Computed values

Pd2RhScSn3Y2 (Amm2)
functional: r2SCAN meta-GGA
volume per atom: 20.7 Å³/atom

ScRuSn2 (I4/mmm)
functional: r2SCAN meta-GGA
calculated band gap: 0.00 eV

F4Na2O2W (Pbcn)
functional: r2SCAN+SOC
valence-band spin splitting: 0.00 meV
coefficient α of the SOC-induced valence-band spin splitting: 0.00 eV Å
conduction-band spin splitting: 0.00 meV
linear spin-splitting coefficient of the conduction band: 0.00 eV Å

FeLiO14P4V (P1)
functional: r2SCAN+U
mean net atomic charge of Li from Bader analysis: 0.92 e
mean net atomic charge of Fe from Bader analysis: 2.08 e
mean net atomic charge of V from Bader analysis: 2.34 e
mean net atomic charge of P from Bader analysis: 3.89 e
mean net atomic charge of O from Bader analysis: -1.49 e

intermetallic VFeAl (I4mm)
functional: r2SCAN meta-GGA
worst-axis ρ_0λ: 12.5 ×10⁻¹⁶ Ω m²
current spin polarisation P: -6 %

Y3AuIn3Ge2 (P-62m)
functional: r2SCAN meta-GGA
yttrium 4d density of states at the Fermi energy per eV per yttrium atom: 0.85
gold 5d density of states at the Fermi energy per eV per gold atom: 0.22
indium 5s density of states at the Fermi energy per eV per indium atom: 0.11
indium 5p density of states at the Fermi energy per eV per indium atom: 0.31
germanium 4s density of states at the Fermi energy per eV per germanium atom: 0.049
germanium 4p density of states at the Fermi energy per eV per germanium atom: 0.31

NiO6Se2 (P21/c)
functional: r2SCAN+U
Ni-site V_zz: -1.19 ×10²¹ V/m²
nickel electric field gradient (EFG) asymmetry parameter: 0.96
Ni quadrupolar coupling magnitude: 4.66 MHz
maximum nickel nuclear quadrupole resonance (NQR) frequency: 2.66 MHz
Se-site V_zz: -34.9 ×10²¹ V/m²
selenium electric field gradient (EFG) asymmetry parameter: 0.09

K2CaPaSe4 (P2/m)
functional: r2SCAN+rVV10
volume per atom: 29.7 Å³/atom

AlRh2O6 (aluminum rhodium oxide) (P42/mnm)
functional: r2SCAN meta-GGA
mean net atomic charge of Al from Bader analysis: 2.59 e
mean net atomic charge of Rh from Bader analysis: 1.78 e
mean net atomic charge of O from Bader analysis: -1.03 e

NaMnAlF6 (sodium manganese aluminum fluoride) (P-31c)
functional: r2SCAN+U
average spin moment per Mn atom including induced moments: 5 μB

intermetallic LaZnAl3 (I4mm)
functional: r2SCAN meta-GGA
remark: metallic, and in good metals electrons carry most of the heat
B/G ratio: 1.48
longitudinal sound velocity v_L: 5.61 km s⁻¹
S-wave velocity V_S: 3.34 km s⁻¹
v_m: 3.70 km s⁻¹
θ_Debye: 404 K
minimal lattice thermal conductivity (k_min): 0.92 W m-1 K-1

intermetallic Ca3Au2Al7 (R-3m)
functional: r2SCAN meta-GGA
reflectivity at 450 nm: 57 %
reflectivity at 550 nm: 58 %
reflectivity at 633 nm: 63 %
reflectivity at 650 nm: 63 %

AgF (silver fluoride) (P21/m)
functional: HSE06 hybrid DFT
calculated band gap: 1.24 eV
experiment: AgF (rocksalt, Fm-3m): band gap = 2.8 eV (indirect)

La2SnS5 (lanthanum tin sulfide) (Pbam)
functional: r2SCAN meta-GGA
compression modulus: 78 GPa

Ba2CrF6 (Cmce)
functional: r2SCAN+U
electron effective mass m_n* (density of states): 5.8 m_e
effective density of states in the conduction band at room temperature: 3.5e+20 per cm³
gap to the next-higher conduction band in the same spin channel: 0.00 eV
separation between the spin-up and spin-down conduction band minima: 0.50 eV
hole effective mass m_h*: 8.5 m_e
density-of-states mass m_d* for holes: 8.2 m_e

Ba4Rh2AuZn (P-6m2)
functional: r2SCAN+rVV10
calculated band gap: 0.00 eV

C9H8BrIOSe (P21)
functional: r2SCAN+rVV10
electron effective mass m_n* (density of states): 4.4 m_e
effective density of states in the conduction band at room temperature: 2.3e+20 per cm³
splitting between the lowest and second-lowest conduction bands: 0.00 eV
hole effective mass m_h*: 4.1 m_e
density-of-states mass m_d* for holes: 3.8 m_e
effective density of states for holes at room temperature: 1.9e+20 per cm³

Pb3Mn3(TeO6)(PO4)2 (P321)
functional: r2SCAN+U
m_e*: 0.55 m_e

Fe6Zn2B (iron zinc boride) (Fm-3m)
functional: r2SCAN meta-GGA
iron 3d density of states at the Fermi energy per eV per iron atom: 0.36
zinc 3d density of states at the Fermi energy per eV per zinc atom: 0.004
boron 2p density of states at the Fermi energy per eV per boron atom: 0.26

intermetallic Ag4Au7Al (P-3m1)
functional: r2SCAN meta-GGA
heat of formation: -0.08 eV atom⁻¹

CmTiO3 (Pnma)
functional: r2SCAN+U
onset of opposite-spin states below the top of the valence band: 2.11 eV
CBM offset between the two spin channels: 0.54 eV

intermetallic YMg2Au4Al (R-3m)
functional: r2SCAN meta-GGA
electronic DOS at the Fermi energy: 0.33 per eV per atom

intermetallic WPd3Cu2 (P4/mmm)
functional: r2SCAN meta-GGA
total DOS at the Fermi energy calculated with SOC: 0.55 per eV per atom

BaPtH4 (barium platinum hydride) (Immm)
functional: r2SCAN meta-GGA
heat of formation: -0.65 eV atom⁻¹